Relaxed structures from a DFT study of Ta at the coincidence interface of Mo(110) with two sheets of graphene

They can include metastable forms and reference structures, such as a clean host or a free molecule. Learned potentials proposed many of the starting structures, and made any amorphous part.

A slab (C88Mo96Ta, net moment 3.7 μB), relaxed in r2SCAN+rVV10 with the first 60 atoms held:
185
Lattice="1.8149 10.2666 0 -9.9819 5.1333 0 0 0 30.06" pbc="T T F"
C -5.473 10.73 9.573
C -4.086 11.024 9.614
C -4.894 8.398 9.722
C -5.863 9.403 9.737
C -6.438 11.729 9.739
C -3.52 8.694 9.757
C -3.122 10.023 9.778
C -3.699 12.345 9.825
C -6.036 13.057 9.795
C -4.665 13.352 9.801
C -5.284 7.086 10
C -2.564 7.698 10.038
C -6.088 4.4 10.061
C -4.325 6.07 10.112
C -2.96 6.374 10.145
C -7.204 9.109 10.107
C -1.772 10.313 10.148
C -7.791 11.437 10.077
C -6.99 14.052 10.092
C -4.173 2.376 10.19
C -4.732 4.732 10.185
C -8.411 5.111 10.191
C -7.046 5.419 10.156
C -6.639 6.76 10.165
C 1.209 7.289 10.248
C -1.184 7.99 10.241
C -8.188 10.099 10.226
C -3.769 3.719 10.337
C -2.386 4.034 10.342
C 0.403 4.657 10.347
C -1.989 5.363 10.343
C -0.193 6.996 10.321
C -8.987 7.451 10.337
C -7.604 7.77 10.289
C -0.783 9.33 10.274
C -1.373 11.651 10.318
C -8.371 13.76 10.276
C -1.795 1.696 10.385
C 0.005 3.324 10.447
C -0.593 5.658 10.414
C -9.383 6.122 10.379
C 0.618 9.624 10.358
C -0.797 0.695 10.466
C -1.396 3.029 10.454
Mo -7.962 4.524 12.526
Mo -5.227 4.489 12.514
Mo -3.43 7.044 12.519
Mo -6.158 7.075 12.505
Mo -7.042 9.609 12.515
Mo -7.939 12.18 12.54
Mo -2.529 12.222 12.537
Mo -1.604 1.899 12.626
Mo -2.489 4.467 12.597
Mo 0.206 4.518 12.61
Mo -8.897 7.095 12.6
Mo -0.707 7.073 12.592
Mo -4.327 9.641 12.594
Mo -1.64 9.649 12.56
Mo 1.114 9.608 12.603
Mo -5.235 12.199 12.588
Ta 0.141 3.138 5.113
C -4.232 9.595 6.489
C -6.582 10.296 6.547
C -5.212 10.603 6.464
C -4.809 11.936 6.516
C -4.633 8.268 6.593
C -1.884 8.899 6.63
C -2.859 9.903 6.552
C -7.565 11.307 6.601
C -3.439 12.239 6.638
C -7.162 12.634 6.601
C -5.788 12.938 6.593
C -7.204 3.995 6.744
C 0.068 6.874 6.743
C -3.657 7.264 6.701
C -2.285 7.57 6.69
C -6.002 7.965 6.702
C 0.468 8.199 6.714
C -6.971 8.973 6.693
C -0.513 9.205 6.725
C -8.931 11.012 6.741
C -2.459 11.233 6.658
C -8.141 13.637 6.716
C -4.857 3.295 6.801
C -5.834 4.302 6.808
C -5.431 5.631 6.848
C -4.058 5.941 6.842
C -6.403 6.636 6.839
C -1.311 6.568 6.802
C 0.65 4.551 6.909
C -3.088 4.938 6.949
C -8.177 4.996 6.862
C -1.72 5.253 6.946
C -7.767 6.318 6.925
C -8.34 8.669 6.897
C -0.114 10.525 6.856
C -1.101 11.534 6.856
C -7.742 14.958 6.853
C -0.558 0.55 6.958
C -2.526 2.592 6.999
C -3.493 3.602 6.951
C -0.735 4.244 7.033
C -8.746 7.329 7.01
C -0.153 1.884 7.069
C -1.145 2.901 7.09
Mo -6.163 3.215 14.708
Mo -3.447 3.212 14.74
Mo -7.05 5.778 14.701
Mo -4.333 5.789 14.697
Mo -2.513 8.336 14.732
Mo 0.204 8.344 14.741
Mo -7.935 8.355 14.732
Mo -5.224 8.352 14.702
Mo -8.848 10.924 14.735
Mo -6.143 10.929 14.714
Mo -3.435 10.903 14.724
Mo -0.723 10.904 14.747
Mo -7.059 13.488 14.734
Mo -0.7 3.216 14.78
Mo -9.772 5.78 14.768
Mo -1.61 5.782 14.76
Mo -1.616 1.932 16.972
Mo -7.956 4.495 16.957
Mo -5.245 4.502 16.955
Mo -2.526 4.503 16.963
Mo 0.214 4.498 16.97
Mo -8.859 7.061 16.963
Mo -6.141 7.063 16.954
Mo -3.431 7.068 16.955
Mo -0.698 7.061 16.969
Mo -7.048 9.631 16.96
Mo -4.335 9.632 16.953
Mo -1.614 9.628 16.967
Mo 1.109 9.633 16.971
Mo -7.958 12.2 16.964
Mo -5.238 12.198 16.954
Mo -2.525 12.2 16.964
Mo -6.149 3.218 19.192
Mo -3.429 3.216 19.193
Mo -0.702 3.215 19.19
Mo -9.775 5.781 19.191
Mo -7.053 5.782 19.192
Mo -4.333 5.782 19.191
Mo -1.611 5.781 19.19
Mo -7.957 8.348 19.193
Mo -5.238 8.346 19.191
Mo -2.519 8.349 19.189
Mo 0.205 8.348 19.196
Mo -8.866 10.914 19.196
Mo -6.144 10.914 19.19
Mo -3.428 10.916 19.191
Mo -0.706 10.916 19.198
Mo -7.053 13.481 19.19
Mo -1.61 1.931 21.426
Mo -7.961 4.5 21.426
Mo -5.241 4.498 21.426
Mo -2.517 4.497 21.426
Mo 0.205 4.499 21.426
Mo -8.869 7.066 21.427
Mo -6.146 7.065 21.425
Mo -3.425 7.063 21.425
Mo -0.703 7.066 21.427
Mo -7.053 9.629 21.425
Mo -4.331 9.631 21.424
Mo -1.61 9.633 21.427
Mo 1.113 9.631 21.428
Mo -7.961 12.197 21.427
Mo -5.24 12.199 21.425
Mo -2.519 12.2 21.426
Mo -6.148 3.216 23.556
Mo -3.425 3.216 23.554
Mo -0.702 3.215 23.555
Mo -9.777 5.782 23.555
Mo -7.055 5.78 23.555
Mo -4.331 5.783 23.555
Mo -1.61 5.781 23.554
Mo -7.961 8.347 23.554
Mo -5.238 8.348 23.556
Mo -2.519 8.35 23.555
Mo 0.205 8.348 23.554
Mo -8.868 10.914 23.554
Mo -6.145 10.914 23.555
Mo -3.426 10.916 23.555
Mo -0.703 10.916 23.554
Mo -7.053 13.481 23.556
